First-principles data

At the DFT-PBE level, a neutral O vacancy (VO) (site 5 of 5) in Hg₃Pd₇Ba₂O₁₄ (C2/m) (26-site supercell, all Δμ = 0 relative to the elemental phases) shows an E_form of 1.6 eV.
At the DFT (LDA) level, a sheet of Bi3SbTe6 (Cm) (1 layer) shows an electron affinity χ of 4.6 eV.